Calculated properties

* PuK2Br2Cl4 (C2/m): r2SCAN+rVV10 electron density-of-states effective mass 11 mₑ, conduction-band effective DOS at 300 K 8.7e+20 cm⁻³, CB1–CB2 separation within the CBM spin channel 0.24 eV, spin splitting between the conduction band edges 1.07 eV, hole effective mass m_p* 4.6 mₑ, hole density-of-states effective mass 4.0 mₑ
* IrCoYB2 (I-4m2): r²SCAN average Bader volume of Y 14.1 Å3, average Bader volume of Co 11.4 Å3, average Bader volume of Ir 18.4 Å3, average Bader volume of B 10.5 Å3
* AlZn11Sr (C2/m): r²SCAN calculated band gap E_g 0.00 eV
* Sn2AlCa2 (C2/m): r²SCAN main component V_zz of the EFG tensor at Al -0.29 ×10²¹ V/m², η of the EFG at Al 0.50, magnitude of e²qQ/h at the Al site 1.01 MHz, highest pure quadrupole resonance frequency of aluminum 0.290 MHz